Crystal & Space group & Theory & Result \\
\hline
Au2P7 & C2/m & DFT-r2SCAN & calculated direct gap E_g,dir with spin-orbit coupling included 0.63 eV \\
Y2Pd4InGe3 & P-4m2 & DFT-r2SCAN & formation energy -0.79 eV/atom \\